| Compound | Symmetry | System | Functional | Remark | Result |
|---|---|---|---|---|---|
| Sr4CuCoN4 | C2/m | +1% biaxial strain in the (001) plane, other dimensions held | r2SCAN | - | strain energy 1.853 meV atom⁻¹; mean in-plane stress σ∥ (positive = tensile) 1.788 GPa |
| Ti2MoFe | P2/m | - | PBEsol | - | net magnetic moment μ 0.00 μB per atom |
| CrKO7P2 | C2 | - | PBEsol | - | mean bond length between the P site and its 4 nearest neighbours 1.555 Å |
| cubic AlLaO3 | - | - | LDA | - | electron band mass 0.52 m0 |
| Al2CuTa | I4/mmm | - | PET-OMAD-S (machine-learned potential) | without LO-TO splitting | top zone-centre optical mode 336 cm⁻¹ |
| HgSe5TeZn5 | P3m1 | - | Stillinger-Weber (force field) | without LO-TO splitting | top zone-centre optical mode 327 cm⁻¹ |
| BiIn3Ni8 | P-6m2 | - | r2SCAN | - | volume per atom 14.0 Å3/atom |
| Hf2N4TiZr | Cm | - | PET-OMAD-S (machine-learned potential) | - | compression modulus 239 GPa |
| NiCoIn | P63/mmc | - | PW91 | - | electronic DOS in a window of about ±0.2 eV centered on the Fermi energy 1.249 states/eV per atom; spin polarization near EF -47.20 %; largest on-site spin moment 0.807 μB |
| AlCu2InO4 | C2/m | (010) in-plane biaxial strain of +1% | PBEsol | - | longest O bond length in the first coordination shell 2.202 Å; strain perpendicular to the (010) plane -0.828 % |
| KNaPt4Se3S3 | Cm | -1.6% biaxial strain in the (001) plane | PBE | - | longest Na bond length in the first coordination shell 3.139 Å; strain perpendicular to the (001) plane 1.709 % |
| GaSbTe3 | - | 2D sheet | HSE06@PBE | - | calculated band-gap energy 0.45 eV |